Relaxed structures from a DFT study of In on Ge's site at the Lomer edge dislocation in Ge (Fd-3m)

They can include metastable forms and reference structures, such as a clean host or a free molecule. Learned potentials proposed many of the starting structures, and made any amorphous part.

The defect in the dipole's cell (Ge559In, charge -1), relaxed in r2SCAN:
560
Lattice="19.962 -20.1924 -2.0262 19.9653 20.1924 1.9898 0 0 16.0607" pbc="T T T"
Ge 27.789 -0.504 -0.076
Ge 20.044 -18.037 -0.018
Ge 18.163 -16.554 -0.018
Ge 22.149 -16.593 -0.021
Ge 20.486 -12.276 -0.019
Ge 24.5 -12.272 -0.024
Ge 16.585 -12.213 -0.014
Ge 12.66 -12.084 -0.012
Ge 10.644 -10.764 -0.01
Ge 14.663 -10.762 -0.014
Ge 18.557 -10.795 -0.016
Ge 22.495 -10.826 -0.023
Ge 26.568 -10.847 -0.025
Ge 8.648 -6.773 -0.008
Ge 12.643 -6.771 -0.012
Ge 16.519 -6.607 -0.014
Ge 20.394 -6.492 -0.02
Ge 24.417 -6.476 -0.042
Ge 28.562 -6.296 -0.02
Ge 32.676 -6.329 -0.046
Ge 10.644 -5.475 -0.01
Ge 6.785 -5.265 -0.008
Ge 14.507 -5.265 -0.012
Ge 18.354 -5.057 -0.017
Ge 22.335 -5.036 -0.019
Ge 26.371 -4.977 -0.019
Ge 34.827 -4.961 -0.033
Ge 30.653 -4.792 -0.021
Ge 9.399 -1.31 -0.01
Ge 11.891 -1.31 -0.01
Ge 5.637 -0.821 -0.004
Ge 15.654 -0.82 -0.015
Ge 1.605 -0.746 -0.003
Ge 19.688 -0.744 -0.017
Ge 23.734 -0.695 -0.015
Ge 37.491 -0.692 -0.036
Ge 33.383 -0.557 -0.03
Ge 19.681 -19.445 1.989
Ge 22.332 -15.158 1.987
Ge 18.35 -15.136 1.99
Ge 20.389 -13.703 1.988
Ge 24.423 -13.739 1.983
Ge 16.513 -13.585 1.993
Ge 10.646 -9.427 1.997
Ge 14.664 -9.423 1.994
Ge 18.559 -9.399 1.992
Ge 22.499 -9.374 1.985
Ge 26.571 -9.342 1.982
Ge 30.611 -9.334 1.979
Ge 8.632 -8.103 1.999
Ge 12.657 -8.102 1.995
Ge 16.588 -7.978 1.993
Ge 20.488 -7.92 1.989
Ge 24.496 -7.922 1.984
Ge 28.584 -7.824 1.98
Ge 10.644 -4.173 1.997
Ge 6.873 -3.903 1.999
Ge 14.418 -3.903 1.995
Ge 18.165 -3.638 1.99
Ge 22.142 -3.594 1.987
Ge 26.223 -3.541 1.982
Ge 34.992 -3.497 1.975
Ge 30.745 -3.277 1.978
Ge 8.873 -2.598 1.998
Ge 12.416 -2.6 1.997
Ge 5.196 -2.219 2.003
Ge 16.093 -2.218 1.992
Ge 20.039 -2.156 1.99
Ge 24.067 -2.132 1.987
Ge 37.169 -2.115 1.971
In 28.346 -2.006 1.984
Ge 33.031 -1.997 1.975
Ge 8.275 1.972 2.001
Ge 13.017 1.971 1.994
Ge 4.104 2.112 2.005
Ge 17.188 2.113 1.99
Ge 21.211 2.155 1.988
Ge 25.157 2.216 1.985
Ge 36.055 2.217 1.974
Ge 28.834 2.596 1.979
Ge 32.37 2.591 1.979
Ge 10.645 3.239 1.998
Ge 6.302 3.496 2.001
Ge 14.988 3.495 1.994
Ge 19.105 3.6 1.991
Ge 23.088 3.641 1.987
Ge 26.833 3.904 1.981
Ge 34.373 3.898 1.977
Ge 30.603 4.173 1.979
Ge 8.621 7.828 1.999
Ge 12.673 7.827 1.996
Ge 16.756 7.918 1.993
Ge 20.766 7.923 1.988
Ge 24.667 7.983 1.984
Ge 28.598 8.103 1.981
Ge 10.647 9.336 1.998
Ge 14.688 9.341 1.994
Ge 18.756 9.371 1.991
Ge 22.695 9.402 1.985
Ge 26.593 9.426 1.983
Ge 24.739 13.584 1.983
Ge 16.835 13.738 1.991
Ge 20.864 13.701 1.988
Ge 22.903 15.135 1.987
Ge 18.925 15.159 1.99
Ge 20.045 -18.037 3.997
Ge 18.166 -16.553 3.997
Ge 22.15 -16.592 3.994
Ge 20.486 -12.275 3.996
Ge 24.5 -12.272 3.992
Ge 16.585 -12.213 4
Ge 12.659 -12.085 4.002
Ge 10.645 -10.763 4.005
Ge 14.662 -10.763 4
Ge 18.557 -10.795 3.999
Ge 22.495 -10.826 3.993
Ge 26.568 -10.847 3.989
Ge 8.649 -6.772 4.007
Ge 12.643 -6.771 4.003
Ge 16.52 -6.606 4.001
Ge 20.394 -6.492 3.996
Ge 24.417 -6.477 4.01
Ge 28.562 -6.296 3.981
Ge 32.676 -6.329 4.001
Ge 10.645 -5.474 4.005
Ge 6.785 -5.265 4.007
Ge 14.507 -5.265 4.002
Ge 18.355 -5.056 3.997
Ge 22.335 -5.036 3.993
Ge 26.37 -4.978 3.984
Ge 34.827 -4.961 3.983
Ge 30.652 -4.791 3.978
Ge 9.399 -1.311 4.005
Ge 11.892 -1.311 4.005
Ge 5.637 -0.822 4.011
Ge 15.654 -0.82 4
Ge 1.605 -0.746 4.013
Ge 19.688 -0.745 3.997
Ge 23.734 -0.695 3.989
Ge 37.491 -0.692 3.979
Ge 33.383 -0.557 3.98
Ge 27.788 -0.504 4.043
Ge 7.865 0.555 4.009
Ge 13.425 0.556 4.002
Ge 3.761 0.694 4.013
Ge 17.53 0.695 3.998
Ge 21.576 0.744 3.994
Ge 25.596 0.843 4.019
Ge 35.609 0.82 3.981
Ge 29.339 1.338 4.018
Ge 31.833 1.306 3.987
Ge 10.646 4.776 4.005
Ge 6.435 4.958 4.009
Ge 14.857 4.958 4.002
Ge 18.922 5.034 3.997
Ge 22.898 5.061 3.993
Ge 26.745 5.268 3.988
Ge 34.467 5.263 3.983
Ge 30.611 5.478 3.985
Ge 8.593 6.309 4.007
Ge 12.698 6.308 4.004
Ge 16.831 6.452 4.001
Ge 20.861 6.495 3.996
Ge 24.735 6.613 3.991
Ge 28.611 6.773 3.989
Ge 32.607 6.777 3.983
Ge 14.688 10.845 4.002
Ge 18.757 10.824 3.999
Ge 22.696 10.797 3.993
Ge 26.594 10.767 3.99
Ge 24.67 12.214 3.991
Ge 16.756 12.273 4
Ge 20.767 12.274 3.995
Ge 12.679 12.363 4.004
Ge 19.118 16.594 3.998
Ge 23.09 16.553 3.995
Ge 21.216 18.037 3.995
Ge 19.68 -19.445 6.004
Ge 22.333 -15.158 6.002
Ge 18.352 -15.136 6.005
Ge 20.39 -13.702 6.003
Ge 24.423 -13.739 5.999
Ge 16.515 -13.584 6.008
Ge 10.646 -9.426 6.012
Ge 14.665 -9.421 6.007
Ge 18.558 -9.4 6.007
Ge 22.491 -9.383 6.008
Ge 26.572 -9.343 5.997
Ge 30.609 -9.335 5.995
Ge 8.632 -8.103 6.014
Ge 12.658 -8.102 6.01
Ge 16.588 -7.977 6.007
Ge 20.487 -7.922 6.004
Ge 24.488 -7.938 6.009
Ge 28.585 -7.819 5.988
Ge 10.646 -4.173 6.013
Ge 6.871 -3.903 6.014
Ge 14.422 -3.903 6.011
Ge 18.174 -3.639 6.005
Ge 22.158 -3.6 6
Ge 26.275 -3.494 5.986
Ge 34.948 -3.494 5.989
Ge 30.599 -3.235 5.982
Ge 8.873 -2.598 6.013
Ge 12.418 -2.6 6.012
Ge 5.193 -2.219 6.018
Ge 16.099 -2.218 6.007
Ge 20.051 -2.154 6.004
Ge 24.074 -2.112 5.998
Ge 37.146 -2.111 5.986
Ge 32.972 -1.972 5.989
Ge 28.222 -1.932 6.013
Ge 8.275 1.971 6.016
Ge 13.017 1.971 6.01
Ge 4.105 2.112 6.02
Ge 17.187 2.113 6.006
Ge 21.209 2.156 6.001
Ge 25.138 2.238 6.009
Ge 36.058 2.218 5.988
Ge 28.844 2.643 6.007
Ge 32.377 2.597 5.991
Ge 10.645 3.24 6.013
Ge 6.303 3.496 6.016
Ge 14.987 3.495 6.01
Ge 19.103 3.6 6.006
Ge 23.076 3.656 6.01
Ge 26.826 3.916 6.002
Ge 34.379 3.903 5.992
Ge 30.624 4.197 6.005
Ge 8.621 7.828 6.014
Ge 12.672 7.827 6.012
Ge 16.756 7.919 6.008
Ge 20.766 7.923 6.003
Ge 24.667 7.983 5.998
Ge 28.598 8.105 5.996
Ge 10.647 9.336 6.013
Ge 14.688 9.342 6.011
Ge 18.756 9.371 6.006
Ge 22.695 9.402 6
Ge 26.593 9.427 5.998
Ge 24.739 13.585 5.998
Ge 16.835 13.739 6.01
Ge 20.864 13.702 6.004
Ge 22.902 15.135 6.001
Ge 18.925 15.159 6.005
Ge 20.045 -18.037 8.012
Ge 18.165 -16.554 8.011
Ge 22.15 -16.593 8.009
Ge 20.484 -12.279 8.015
Ge 24.5 -12.272 8.007
Ge 16.586 -12.212 8.016
Ge 12.667 -12.073 8.018
Ge 10.646 -10.76 8.02
Ge 14.669 -10.755 8.017
Ge 18.558 -10.795 8.015
Ge 22.491 -10.831 8.013
Ge 26.57 -10.847 8.005
Ge 8.648 -6.773 8.022
Ge 12.643 -6.771 8.018
Ge 16.521 -6.607 8.017
Ge 20.396 -6.493 8.011
Ge 24.429 -6.455 8.006
Ge 28.557 -6.305 8
Ge 32.658 -6.309 7.999
Ge 10.645 -5.475 8.02
Ge 6.784 -5.265 8.022
Ge 14.508 -5.265 8.018
Ge 18.357 -5.057 8.013
Ge 22.336 -5.035 8.009
Ge 26.398 -4.951 7.999
Ge 34.816 -4.956 7.997
Ge 30.607 -4.77 7.994
Ge 9.4 -1.311 8.021
Ge 11.892 -1.311 8.02
Ge 5.636 -0.822 8.026
Ge 15.655 -0.821 8.014
Ge 1.603 -0.746 8.028
Ge 19.689 -0.746 8.012
Ge 23.729 -0.695 8.007
Ge 37.489 -0.692 7.994
Ge 27.824 -0.553 8.023
Ge 33.382 -0.554 7.995
Ge 7.865 0.555 8.024
Ge 13.426 0.555 8.017
Ge 3.76 0.694 8.027
Ge 17.531 0.695 8.013
Ge 21.573 0.749 8.009
Ge 25.597 0.831 8.01
Ge 35.611 0.822 7.995
Ge 29.353 1.322 8
Ge 31.847 1.314 8.001
Ge 10.646 4.776 8.021
Ge 6.436 4.958 8.024
Ge 14.856 4.958 8.017
Ge 18.921 5.035 8.013
Ge 22.893 5.07 8.014
Ge 26.744 5.276 8.007
Ge 34.469 5.266 7.999
Ge 30.62 5.493 8.01
Ge 8.593 6.309 8.022
Ge 12.697 6.308 8.02
Ge 16.83 6.452 8.017
Ge 20.857 6.5 8.014
Ge 24.733 6.618 8.009
Ge 28.613 6.777 8.006
Ge 32.615 6.787 8.005
Ge 14.692 10.839 8.024
Ge 18.757 10.824 8.015
Ge 22.696 10.798 8.008
Ge 26.594 10.768 8.005
Ge 24.669 12.214 8.006
Ge 16.756 12.271 8.017
Ge 20.767 12.274 8.011
Ge 12.684 12.351 8.026
Ge 19.101 16.594 8.013
Ge 23.084 16.553 8.01
Ge 21.206 18.038 8.01
Ge 19.68 -19.445 10.019
Ge 22.332 -15.159 10.017
Ge 18.349 -15.139 10.021
Ge 20.386 -13.708 10.018
Ge 24.424 -13.74 10.014
Ge 16.515 -13.584 10.024
Ge 10.646 -9.426 10.029
Ge 14.665 -9.42 10.027
Ge 18.559 -9.4 10.023
Ge 22.499 -9.372 10.016
Ge 26.571 -9.342 10.012
Ge 30.607 -9.334 10.009
Ge 8.632 -8.102 10.03
Ge 12.658 -8.101 10.026
Ge 16.589 -7.976 10.025
Ge 20.488 -7.921 10.019
Ge 24.499 -7.919 10.014
Ge 28.582 -7.822 10.011
Ge 10.646 -4.173 10.028
Ge 6.871 -3.903 10.03
Ge 14.422 -3.903 10.026
Ge 18.175 -3.639 10.02
Ge 22.159 -3.6 10.017
Ge 26.274 -3.494 10.013
Ge 34.946 -3.494 10.006
Ge 30.606 -3.241 10.009
Ge 8.873 -2.598 10.028
Ge 12.418 -2.6 10.027
Ge 5.192 -2.219 10.033
Ge 16.1 -2.218 10.023
Ge 20.052 -2.154 10.02
Ge 24.074 -2.109 10.017
Ge 37.145 -2.111 10.002
Ge 28.24 -1.961 10.013
Ge 32.974 -1.968 10.006
Ge 8.275 1.971 10.031
Ge 13.017 1.971 10.024
Ge 4.104 2.112 10.035
Ge 17.188 2.113 10.021
Ge 21.209 2.156 10.018
Ge 25.152 2.225 10.016
Ge 36.057 2.218 10.004
Ge 28.837 2.61 10.009
Ge 32.378 2.599 10.009
Ge 10.645 3.239 10.028
Ge 6.302 3.495 10.031
Ge 14.988 3.495 10.025
Ge 19.104 3.6 10.021
Ge 23.081 3.648 10.018
Ge 26.831 3.91 10.011
Ge 34.38 3.905 10.008
Ge 30.612 4.181 10.009
Ge 8.621 7.827 10.03
Ge 12.672 7.827 10.028
Ge 16.757 7.917 10.026
Ge 20.763 7.928 10.019
Ge 24.665 7.989 10.014
Ge 28.598 8.109 10.012
Ge 10.645 9.336 10.028
Ge 14.689 9.338 10.029
Ge 18.754 9.373 10.023
Ge 22.693 9.405 10.016
Ge 26.593 9.43 10.013
Ge 24.737 13.585 10.014
Ge 16.828 13.741 10.023
Ge 20.86 13.702 10.019
Ge 22.9 15.135 10.017
Ge 18.919 15.16 10.02
Ge 20.045 -18.037 12.027
Ge 18.165 -16.555 12.028
Ge 22.15 -16.593 12.024
Ge 20.483 -12.279 12.024
Ge 24.5 -12.272 12.021
Ge 16.584 -12.214 12.032
Ge 12.659 -12.085 12.034
Ge 10.644 -10.763 12.035
Ge 14.662 -10.763 12.033
Ge 18.556 -10.796 12.03
Ge 22.491 -10.831 12.018
Ge 26.569 -10.848 12.02
Ge 8.648 -6.772 12.038
Ge 12.643 -6.771 12.034
Ge 16.521 -6.606 12.033
Ge 20.396 -6.492 12.026
Ge 24.429 -6.454 12.023
Ge 28.557 -6.305 12.021
Ge 32.658 -6.309 12.017
Ge 10.645 -5.474 12.036
Ge 6.784 -5.264 12.038
Ge 14.508 -5.264 12.034
Ge 18.358 -5.056 12.029
Ge 22.336 -5.034 12.027
Ge 26.398 -4.951 12.027
Ge 34.816 -4.956 12.014
Ge 30.607 -4.77 12.024
Ge 9.4 -1.311 12.036
Ge 11.892 -1.311 12.035
Ge 5.636 -0.822 12.041
Ge 15.655 -0.821 12.03
Ge 1.603 -0.746 12.043
Ge 19.689 -0.746 12.029
Ge 23.729 -0.695 12.027
Ge 37.489 -0.692 12.01
Ge 27.825 -0.553 12.004
Ge 33.382 -0.554 12.016
Ge 7.865 0.555 12.039
Ge 13.426 0.556 12.032
Ge 3.76 0.694 12.043
Ge 17.531 0.695 12.028
Ge 21.573 0.749 12.026
Ge 25.598 0.831 12.022
Ge 35.611 0.822 12.012
Ge 29.353 1.322 12.019
Ge 31.847 1.314 12.017
Ge 10.646 4.775 12.036
Ge 6.435 4.957 12.039
Ge 14.856 4.957 12.032
Ge 18.923 5.033 12.028
Ge 22.894 5.069 12.021
Ge 26.744 5.275 12.017
Ge 34.469 5.266 12.016
Ge 30.62 5.493 12.008
Ge 8.593 6.307 12.037
Ge 12.697 6.307 12.034
Ge 16.832 6.448 12.031
Ge 20.858 6.499 12.025
Ge 24.733 6.617 12.018
Ge 28.613 6.777 12.018
Ge 32.615 6.787 12.01
Ge 14.685 10.848 12.033
Ge 18.754 10.825 12.03
Ge 22.694 10.798 12.024
Ge 26.593 10.768 12.022
Ge 24.668 12.215 12.022
Ge 16.753 12.274 12.031
Ge 20.765 12.275 12.026
Ge 12.671 12.367 12.034
Ge 19.099 16.594 12.028
Ge 23.083 16.553 12.025
Ge 21.205 18.038 12.025
Ge 19.681 -19.445 14.034
Ge 22.332 -15.159 14.032
Ge 18.35 -15.137 14.036
Ge 20.389 -13.703 14.033
Ge 24.423 -13.739 14.029
Ge 16.513 -13.586 14.04
Ge 10.646 -9.427 14.043
Ge 14.663 -9.423 14.039
Ge 18.558 -9.4 14.037
Ge 22.491 -9.383 14.024
Ge 26.572 -9.343 14.027
Ge 30.609 -9.335 14.024
Ge 8.632 -8.104 14.045
Ge 12.657 -8.102 14.041
Ge 16.587 -7.978 14.039
Ge 20.487 -7.922 14.034
Ge 24.489 -7.938 14.02
Ge 28.585 -7.819 14.033
Ge 10.645 -4.173 14.043
Ge 6.871 -3.903 14.045
Ge 14.422 -3.903 14.041
Ge 18.174 -3.638 14.036
Ge 22.158 -3.6 14.034
Ge 26.275 -3.493 14.039
Ge 34.948 -3.493 14.022
Ge 30.599 -3.236 14.036
Ge 8.873 -2.598 14.043
Ge 12.418 -2.6 14.043
Ge 5.193 -2.219 14.049
Ge 16.099 -2.218 14.038
Ge 20.051 -2.154 14.037
Ge 24.074 -2.111 14.036
Ge 37.146 -2.111 14.017
Ge 32.972 -1.972 14.022
Ge 28.222 -1.932 14.014
Ge 8.275 1.971 14.047
Ge 13.017 1.971 14.04
Ge 17.187 2.113 14.036
Ge 21.21 2.156 14.035
Ge 25.139 2.237 14.023
Ge 36.057 2.218 14.021
Ge 28.845 2.644 14.012
Ge 32.377 2.597 14.027
Ge 10.645 3.239 14.043
Ge 6.302 3.495 14.047
Ge 14.987 3.495 14.04
Ge 19.104 3.599 14.037
Ge 23.076 3.655 14.025
Ge 26.825 3.916 14.021
Ge 34.379 3.903 14.023
Ge 30.624 4.197 14.013
Ge 8.621 7.827 14.044
Ge 12.672 7.826 14.041
Ge 16.757 7.916 14.036
Ge 20.766 7.922 14.034
Ge 24.667 7.983 14.029
Ge 28.598 8.105 14.027
Ge 10.645 9.336 14.043
Ge 14.689 9.338 14.037
Ge 18.756 9.37 14.036
Ge 22.695 9.402 14.03
Ge 26.593 9.427 14.028
Ge 24.737 13.585 14.029
Ge 16.828 13.741 14.039
Ge 20.86 13.703 14.035
Ge 22.9 15.135 14.032
Ge 18.919 15.16 14.036
Ge 4.105 2.112 14.05
Ge 13.425 0.556 16.047
Ge 17.53 0.695 16.044
Ge 21.577 0.745 16.042
Ge 25.596 0.842 16.013
Ge 35.609 0.819 16.026
Ge 29.339 1.337 16
Ge 31.834 1.306 16.03
Ge 14.857 4.957 16.047
Ge 18.922 5.034 16.044
Ge 22.898 5.061 16.041
Ge 26.745 5.268 16.036
Ge 34.467 5.263 16.032
Ge 30.611 5.478 16.033
Ge 12.698 6.308 16.049
Ge 16.831 6.452 16.046
Ge 20.861 6.495 16.042
Ge 24.735 6.612 16.037
Ge 28.611 6.773 16.034
Ge 32.607 6.777 16.032
Ge 14.693 10.838 16.042
Ge 18.758 10.823 16.043
Ge 22.696 10.796 16.038
Ge 26.594 10.766 16.036
Ge 24.67 12.213 16.037
Ge 16.757 12.271 16.044
Ge 20.767 12.274 16.041
Ge 12.684 12.351 16.042
Ge 19.101 16.594 16.044
Ge 23.084 16.553 16.041
Ge 21.206 18.038 16.041
Ge 7.865 0.555 16.054
Ge 3.761 0.694 16.058
Ge 10.646 4.776 16.051
Ge 6.435 4.958 16.054
Ge 8.593 6.308 16.052
